DFT-r2SCAN predicts that melt-quenched amorphous Fe₇₇P₁₆C₇ (remark: a learned potential made the glass) has a mass density (ρ) of 7.112 g/cm3, a mean coordination number ⟨r⟩ of 11.93, a mean bond distance of 2.532 Å and a ΔEf of -0.011 eV per atom.
r2SCAN+rVV10 predicts that glassy 86.4ZnO-13.6Ga₂O₃ (mol%) (remark: a learned potential made the glass) has a vibrational specific heat (harmonic, T = 100 K) of 0.234 J g⁻¹ K⁻¹, a vibrational specific heat (harmonic, T = 150 K) of 0.330 J g⁻¹ K⁻¹, a vibrational specific heat (harmonic, T = 200 K) of 0.403 J g⁻¹ K⁻¹, a vibrational specific heat (harmonic, T = 250 K) of 0.456 J g⁻¹ K⁻¹, a vibrational specific heat (harmonic, T = 300 K) of 0.495 J g⁻¹ K⁻¹ and a vibrational specific heat (harmonic, T = 400 K) of 0.543 J g⁻¹ K⁻¹.
r2SCAN+rVV10 gives amorphous Hf53Al27Si20 oxide (remark: a learned potential made the glass) a vibrational specific heat (harmonic, T = 500 K) of 0.444 J g⁻¹ K⁻¹ and a vibrational specific heat (harmonic, T = 600 K) of 0.464 J g⁻¹ K⁻¹.
DFT-r2SCAN predicts that glassy 93ZrO₂-7Y₂O₃ (mol%) (remark: a learned potential made the glass) has a DC dielectric constant of 23.958.
r2SCAN+rVV10 predicts that glassy 46GeO₂-54TeO₂ (mol%) (remark: a learned potential made the glass) has a mean Born charge of Ge of 3.71 e, a mean Born charge of O of -1.97 e and a mean Born charge of Te of 4.15 e.
DFT-r2SCAN predicts that amorphous Ta60Hf35N5 (remark: a learned potential made the glass; some cells are partly ordered) has a vibrational specific heat (harmonic, T = 100 K) of 0.109 J g⁻¹ K⁻¹, a vibrational specific heat (harmonic, T = 150 K) of 0.125 J g⁻¹ K⁻¹, a vibrational specific heat (harmonic, T = 200 K) of 0.132 J g⁻¹ K⁻¹, a vibrational specific heat (harmonic, T = 250 K) of 0.136 J g⁻¹ K⁻¹, a vibrational specific heat (harmonic, T = 300 K) of 0.139 J g⁻¹ K⁻¹ and a vibrational specific heat (harmonic, T = 400 K) of 0.141 J g⁻¹ K⁻¹.
r2SCAN+rVV10 gives amorphous Ti48Ta25Hf7Te20 oxide (remark: a learned potential made the glass) a mean Born charge of Hf of 5.45 e, a mean Born charge of O of -2.46 e, a mean Born charge of Ta of 6.39 e, a mean Born charge of Te of 4.31 e and a mean Born charge of Ti of 5.00 e.
r2SCAN+rVV10 gives amorphous Sb28Ge21Si6Te45 (remark: a learned potential made the glass) an optical dielectric constant of 18.9 and a relative permittivity εr (static) of 30.9.